tetragonal LiBiF4 (space group #88) by r²SCAN → electron-phonon contribution to the band gap temperature coefficient at 300 K (fixed lattice) -1.50 meV/K, band gap ZPR at fixed lattice parameters -872 meV, phonon-induced band gap shift at 300 K (fixed lattice, including zero-point motion) -1110 meV
cubic Cd3ZnSe4 (space group #215) by r²SCAN → thermal expansion contribution to the band gap temperature coefficient at 300 K -0.04 meV/K, ΔEg from zero-point lattice expansion -9 meV, thermal expansion contribution to the band gap renormalization at 300 K (including zero-point expansion) -15 meV
MgCd4O5 (space group I-4) by r²SCAN → electron-phonon contribution to the band gap temperature coefficient at 300 K (fixed lattice) -0.37 meV/K, band gap ZPR at fixed lattice parameters -164 meV, phonon-induced band gap shift at 300 K (fixed lattice, including zero-point motion) -235 meV
ZnTiO3 (space group Cmc21) by r²SCAN → temperature coefficient of the band gap at 300 K -0.88 meV/K, band gap ZPR -619 meV, Eg(300 K) − Eg(static lattice) -772 meV, band gap shift ΔEg at 300 K relative to 0 K -153 meV, average ion-clamped dielectric constant 5.50
orthorhombic BaNiO2 (space group #63) by r²SCAN → electron-phonon contribution to the band gap temperature coefficient at 300 K (fixed lattice) -1.14 meV/K, band gap ZPR at fixed lattice parameters -362 meV, phonon-induced band gap shift at 300 K (fixed lattice, including zero-point motion) -585 meV
tetragonal CuInGa4Se8 (space group #111) by r²SCAN → electron-phonon contribution to the band gap temperature coefficient at 300 K (fixed lattice) -0.44 meV/K, band gap ZPR at fixed lattice parameters -68 meV, phonon-induced band gap shift at 300 K (fixed lattice, including zero-point motion) -168 meV
orthorhombic GaAl4P5 (space group #44) by r²SCAN → electron-phonon contribution to the band gap temperature coefficient at 300 K (fixed lattice) -0.35 meV/K, band gap ZPR at fixed lattice parameters -95 meV, phonon-induced band gap shift at 300 K (fixed lattice, including zero-point motion) -162 meV
cubic GeSi7 (space group #215) by r²SCAN → temperature coefficient of the band gap at 300 K -0.20 meV/K, band gap ZPR -47 meV, Eg(300 K) − Eg(static lattice) -85 meV, band gap shift ΔEg at 300 K relative to 0 K -38 meV, average ion-clamped dielectric constant 12.00